First-principles data

With VASP (PBEsol with hybrid band edges), we obtain for WS2, doped with 10^20.56 cm⁻³ Nb, grown at 1050 °C with anion share 0.8 (remark: an upper limit) a log₁₀(compensating charge density/cm⁻³) of 12.

With our DFT code (r2SCAN), we obtain for SnSe co-doped with 10^18.52 cm⁻³ Ag and 10^18.4 cm⁻³ Pb and grown at 300 °C with an anion share of 1 (remark: an upper limit) a log₁₀(compensating charge density/cm⁻³) of 12.

With our DFT code (r2SCAN), we obtain for ZnTe, doped with 10^16.8 cm⁻³ Cu, grown at 600 °C with anion share 0.98 (remark: an upper limit) a log₁₀(compensating charge density/cm⁻³) of 12.

With our DFT code (r2SCAN), we obtain for SnS doped to 10^18.56 cm⁻³ with potassium and grown at 300 °C with the anion chemical potential a fraction 1 of the way from the anion-poor to the anion-rich limit (remark: an upper limit) a log₁₀(compensating charge density/cm⁻³) of 12.

Calculations on as-grown Si:Ga (Ga concentration 10^17.2 cm⁻³, growth at 450 °C) with VASP (PBEsol) (remark: an upper limit) yield a log₁₀(compensating charge density/cm⁻³) of 12.

Calculations on WSe2 doped to 10^20.64 cm⁻³ with tantalum and grown at 900 °C with the anion chemical potential a fraction 0.6 of the way from the anion-poor to the anion-rich limit with VASP (PBEsol with hybrid band edges) (remark: an upper limit) yield a log₁₀(compensating charge density/cm⁻³) of 12.

With our DFT code (r2SCAN), we obtain for GaAs doped to 10^18.85 cm⁻³ with beryllium and grown at 1000 °C with the anion chemical potential a fraction 0.25 of the way from the anion-poor to the anion-rich limit (remark: an upper limit) a log₁₀(compensating charge density/cm⁻³) of 12.

Calculations on MoS2 doped to 10^20.5 cm⁻³ with niobium and grown at 1100 °C with the anion chemical potential a fraction 0.3 of the way from the anion-poor to the anion-rich limit with our DFT code (r2SCAN) (remark: an upper limit) yield a log₁₀(compensating charge density/cm⁻³) of 12.